First-principles data

bilayer of a-HfO2 on top of a-InGaZn4O7, O vacancy with added NH (charge +4; 0.4 Å into the amorphous InGaZn4O7 from the interface; nearest its centre are N at 1.2 Å, H at 1.2 Å and O at 1.5 Å) in a stack by PBEsol on HSE06 geometries (remark: atoms' shifts narrowly missed their lab check; one small model of the interface; includes a wider rearrangement of the stack; atoms move off their sites; the passivant doesn't stay bonded at the defect) -> initial-state shift in the 2p binding energy of one zinc atom caused by the defect centered 3.5 Å away 0.24 eV, initial-state shift in the 1s binding energy of one oxygen atom caused by the defect centered 3.5 Å away 0.63 eV, initial-state shift in the 1s binding energy of one oxygen atom caused by the defect centered 3.9 Å away 0.07 eV, initial-state shift in the 4f binding energy of one hafnium atom caused by the defect centered 4.0 Å away 0.73 eV, initial-state shift in the 4f binding energy of one hafnium atom caused by the defect centered 4.1 Å away 0.74 eV